Simulation summary

optB88-vdW run on BaRhPtIn2 (100) in P4/nmm, film thickness 9.3 Å (remark: doubtful: it includes the strain energy of another functional's geometry) finished: surface formation energy = 0.9 J/m^2
HSE run on BiBO3 (001) in P2_1/c, film thickness 7.9 Å finished: calculated band-gap energy = 4.7 eV
GGA-PBEsol run on Ti4Ni2P3 in Amm2 finished: electronic DOS in a window of about ±0.4 eV centered on the Fermi energy = 0.569 states/eV per atom
r²SCAN run on PdAu2 (11-20) in R-3m, film thickness 5.7 Å finished: surface formation energy = 1.3 J/m^2
r²SCAN run on URu2Si2 (100) in I4/mmm, film thickness 8.2 Å (remark: not the ground state) finished: magnetization M = 0.6 μB/atom
SCAN+rVV10 run on Ti2GaGe3, (010) film, ~11 Å thick, indexed on the ordered crystal's axes finished: work function Φ = 4.7 eV
r²SCAN run on Pt3In2 in P6_3/mmc, Si-on-In substitution (Si_In) (site 3 of 3), 1 out of 16 finished: electronic DOS in a window of about ±0.4 eV centered on the Fermi energy = 0.214 states/eV per atom
PET-OMAD-S (machine-learned potential) run on Sc3Ir2Cu in P4/mmm, neutral antisite Ir on the Sc sublattice (Ir_Sc) (14-fold site), 24-atom supercell, referenced to the pure elements finished: formation energy E_f = 1.6 eV
LDA run on W2Ir5Pt in Amm2, Rh substituting for Ir (site 2 of 3), 1 in 20 (remark: doubtful: it includes the strain energy of another functional's geometry) finished: substitutional energy = 0.0 eV
HSE run on InSiTe3, sheet finished: electron affinity = 4.2 eV
HSE run on ScNi2Zn in P4/mmm finished: electronic DOS in a window of about ±0.2 eV centered on the Fermi energy = 0.244 states/eV per atom
PBEsol+DMFT run on V2FePt3 (010) in Cmmm, film thickness 11.3 Å (remark: not the ground state) finished: calculated band-gap energy = 0.0 eV
r²SCAN run on Y5Si3 in I4/mcm, neutral N interstitial defect (N_i), in the yttrium-rich limit, using a cell of 32 atoms finished: formation energy E_f = -3.2 eV
r²SCAN run on Sr2GeNAs in P2_1/m finished: calculated minimum direct band gap = 0.868 eV
GGA-PBEsol run on CaNi2Pd2Ga6 in Amm2 finished: compression modulus = 117 GPa
optB88-vdW run on NiTe (11-20) in R3m, film thickness 15.5 Å (remark: doubtful: it includes the strain energy of another functional's geometry) finished: surface formation energy = 0.7 J/m^2
SOGGA run on FeNi5 (110) in P4/mmm, film thickness 6.9 Å finished: electronic DOS in a window of about ±0.2 eV centered on the Fermi energy = 1.435 states/eV per atom, spin polarization around the Fermi energy = -77.06 %, maximum spin magnetic moment on a single atom = 3.033 Bohr magnetons
r²SCAN run on LiAgC2 in P-6m2, (11-20) surface, 7.5 Å film finished: avg. NN distance r_NN = 1.674 Å, distance between the top and bottom atomic planes of the slab = 6.147 Å, shortest interatomic contact = 1.239 Å
AM05 run on SrSnO3 (110) in Cmcm, film thickness 9.2 Å finished: electron affinity = 2.8 eV
r²SCAN run on Pt4CuGa in C2/m, (110) surface, 10.8 Å film finished: electronic DOS in a window of about ±0.2 eV centered on the Fermi energy = 0.569 states/eV per atom
r2SCAN+rVV10 run on Cr2Ti3NbN6 in P3m1, Bi substituting for Nb, 1 in 4 finished: electronic DOS in a window of about ±0.4 eV centered on the Fermi energy = 0.320 states/eV per atom, spin polarization around the Fermi energy = -13.82 %, cell spin magnetic moment = 18.09 Bohr magnetons, maximum spin magnetic moment on a single atom = 2.502 Bohr magnetons
r2SCAN+D3(BJ) run on 1T-TiS2 in P-3m1, Au substituting for Ti, 1 in 9 finished: cell parameter a = 3.419 Å, lattice parameter c = 5.675 Å, avg. dopant–NN distance (6 neighbors) = 2.474 Å, atomic volume change ΔΩ/Ω_0 = 0.518 %
r²SCAN run on Li4Ta7Nb5O32 in P1 finished: V/N = 11 A^3/atom
GGA-PBEsol run on SrWO4 (010) in P2/c, film thickness 11.6 Å finished: IP = 6.9 eV